Simulation summary

Task: estimate the RPBE result for diffusion of Zn within the plane of the Σ3 (112)/[1-10] symmetric tilt GB of FCC Rh (remark: the same calculation in r2SCAN missed its lab check; may depend on the cell's width).
Answer: migration energy of the Zn interstitial or interstitialcy along [11-1] 1.08 eV